compound & case & functional & remark & result \\
\hline
F occupying the oxygen site in underdense a-InGaZnO4 (ρ = 5.53 g cm⁻³) & at an O site originally bonded to Ga at 1.91 Å, Zn at 2.01 Å, Zn at 2.03 Å, Zn at 2.19 Å, Fermi level at the conduction band minimum, against ½F2 and ½O2 & DD-PBE0 & a learned potential made the glass; not checked against measurements; one site in one model & energy of formation for charge state +1 -0.63 eV; energy of formation for charge state -1 -0.53 eV \\
CCHC on the (111) surface of rhodium precovered with 7.9 oxygen atoms per nm² & 1.01 nm² cell & r2SCAN+rVV10//rev-vdW-DF2 & the same calculation in rev-vdW-DF2 missed its lab check on clean surfaces; the layer rearranges into a higher form than its reference, and a lower one may exist; the search may have missed a lower arrangement of the layer; the slab's lower magnetic state isn't used & energy of formation from CH4(g) and H2(g) 5.88 eV; adsorption energy difference from the bare surface (positive if weaker) 1.73 eV \\
molecular O2 at an interstitial site in a-In-Zn-O (In:Zn atomic ratio 1:1) & mean over sites beside voids, Fermi level at the conduction band minimum, against O2 gas & HSE06 & a learned potential made the glass; not checked against measurements, and a related check on crystals missed; without dispersion & energy of formation for charge state 0 1.62 eV; energy of formation for charge state -1 0.98 eV; energy of formation for charge state -2 0.69 eV \\
Ti(CH3) adsorbed on C49 TiSi2(021) with Si termination (a < c < b setting) & - & optB88-vdW//rev-vdW-DF2 & the same calculation in rev-vdW-DF2 missed its lab check & E_form (ref. Ti(s), CH4(g), H2(g)) -0.34 eV \\